With r2SCAN meta-GGA, we obtain for trigonal barium zinc arsenide BaZn2As2 [P-3m1] a quadrupole coupling size (Zn) of 1.22 MHz, a highest NQR line (Zn) of 0.367 MHz, a field gradient Vzz (As) of -3.68 ×10²¹ V/m², a field gradient's asymmetry (As) of 0.00, a quadrupole coupling size (As) of 27.7 MHz and a highest NQR line (As) of 13.8 MHz. Calculations on monoclinic CaAsI [P2_1/m] with r²SCAN+rVV10 yield a quadrupole coupling size (As) of 269 MHz, a highest NQR line (As) of 136 MHz, a field gradient Vzz (I) of 5.65 ×10²¹ V/m², a field gradient's asymmetry (I) of 0.96, a quadrupole coupling size (I) of 94.0 MHz and a highest NQR line (I) of 25.0 MHz. With r2SCAN meta-GGA, we obtain for tetragonal GaCdBO4 [I-4] a quadrupole coupling size (O) of 4.75 MHz and a highest NQR line (O) of 1.28 MHz. Calculations on tetragonal intermetallic TiTaWRh [P4mm] with r2SCAN meta-GGA yield a quadrupole coupling size (Ta) of 183 MHz, a highest NQR line (Ta) of 39.2 MHz, a field gradient Vzz (W) of 20.4 ×10²¹ V/m², a field gradient's asymmetry (W) of 0.00, a field gradient Vzz (Rh) of -8.51 ×10²¹ V/m² and a field gradient's asymmetry (Rh) of 0.00. With r2SCAN meta-GGA, we obtain for tetragonal vanadium ruthenium silicide VRu4Si3 [P4/mmm] a quadrupole coupling size (Ru) of 3.24 MHz and a highest NQR line (Ru) of 0.914 MHz. With r²SCAN+rVV10, we obtain for orthorhombic RbBBr4 [Cmcm] a quadrupole coupling size (B) of 0.076 MHz and a highest NQR line (B) of 0.039 MHz. With r²SCAN+rVV10, we obtain for tetragonal gallium bismuth phosphide Ga2BiP [I-42d] a quadrupole coupling size (Bi) of 19.2 MHz, a highest NQR line (Bi) of 3.21 MHz, a field gradient Vzz (P) of 0.73 ×10²¹ V/m² and a field gradient's asymmetry (P) of 0.00. Calculations on orthorhombic niobium vanadium silicide Nb2VSi6 [C222] with r2SCAN meta-GGA yield a quadrupole coupling size (V) of 3.02 MHz and a highest NQR line (V) of 0.624 MHz. With r2SCAN meta-GGA, we obtain for tetragonal palladium germanide Pd2Ge [I4/mmm] a quadrupole coupling size (Ge) of 19.2 MHz and a highest NQR line (Ge) of 3.20 MHz. Calculations on tetragonal intermetallic Zr2Co2Pt [P4/mbm] with r2SCAN meta-GGA yield a quadrupole coupling size (Co) of 39.2 MHz and a highest NQR line (Co) of 8.35 MHz. With r2SCAN meta-GGA, we obtain for monoclinic SnZnCu2Se3S [Cm] a quadrupole coupling size (Zn) of 2.37 MHz, a highest NQR line (Zn) of 0.711 MHz, a field gradient Vzz (Sn) of 1.87 ×10²¹ V/m², a field gradient's asymmetry (Sn) of 0.70, a field gradient Vzz (S) of 9.98 ×10²¹ V/m² and a field gradient's asymmetry (S) of 0.39. Calculations on monoclinic intermetallic BaPdAuBi2 [P2_1/m] with r²SCAN+rVV10 yield a quadrupole coupling size (Pd) of 53.0 MHz and a highest NQR line (Pd) of 14.7 MHz.